DFT results

We ran DFT (PBE) on FeLiF$_4$ (Cmmm) (remark: not the ground state) and found that its θ$_D$^el is 436.3 K.

When Ga$_2$BAs$_3$ (Imm2) is calculated with DFT (PBE), the heat of formation is -0.13 eV per atom.

We ran DFT (PBEsol) on Li3Cl2F (I4/mmm) (remark: doubtful) and found that its birefringence n$_∥$ − n$_⊥$ relative to the optic axis is -0.043.

We ran DFT (PBEsol) on Hg$_3$Pd$_7$HfCa (Pm) (on the lattice of CaHfCu7Hg3) and found that its density of states within about 0.4 eV of the Fermi energy is 0.381 states/eV per atom.